cubic chromium diselenide (CrSe$_{2}$) (Fd-3m) by r²SCAN+rVV10 → density of states within about 0.4 eV of the Fermi level 0.545 states/eV per atom, spin polarisation near the Fermi level 52.13 %, largest spin moment on one atom 2.882 μB, energy relative to the octahedral (1T) structure 27.69 meV/atom